{"formula": "K2SrSnTe4", "sg": "I-42m", "xc": "r2SCAN+rVV10", "⟨q_Bader⟩(K) [e]": 0.79, "⟨q_Bader⟩(Sr) [e]": 1.49, "⟨q_Bader⟩(Sn) [e]": 0.76, "⟨q_Bader⟩(Te) [e]": -0.96}
{"formula": "Ni12Al3Si", "sg": "P4/mmm", "xc": "DFT-r2SCAN", "⟨q_Bader⟩(Ni) [e]": -0.55, "⟨q_Bader⟩(Al) [e]": 2.05, "⟨q_Bader⟩(Si) [e]": 0.45}